amorphous HfO₂ surface with an OH density of 6.7 nm⁻², methoxytrimethylsilane adsorbed, 1.19 nm² cell by HSE06-D3(BJ)//r²SCAN+rVV10 (remark: not checked against measurements; one patch of a glass that a learned potential made) → molecular adsorption energy (negative if bound) -1.39 eV
bare Ru(0001) surface, RuO4 adsorbed on a full inhibitor layer of pyridine (bound by pyridine → pyridine*; 2.5 per nm²), less one molecule per cell,, 1.57 nm² cell by optB88-vdW//r²SCAN+rVV10 (remark: not checked against measurements) → molecular adsorption energy (negative if bound) -4.23 eV
bare Mo(110) surface, tricarbonyl(cycloheptatriene)molybdenum adsorbed on a full inhibitor layer of butanethiol (bound by BuSH → C4H9S* + ½ H2; 5.9 per nm²), 1.54 nm² cell by optB88-vdW//r²SCAN+rVV10 (remark: not checked against measurements) → molecular adsorption energy (negative if bound) -0.61 eV
bare W(110) surface, pentakis(dimethylamido)tantalum adsorbed on a full inhibitor layer of (dimethylamino)trimethylsilane (bound by SiMe3(NMe2) → SiC5H14N* + ½ H2; 2.0 per nm²), 1.48 nm² cell by rev-vdW-DF2//r²SCAN+rVV10 (remark: not checked against measurements) → molecular adsorption energy (negative if bound) -0.54 eV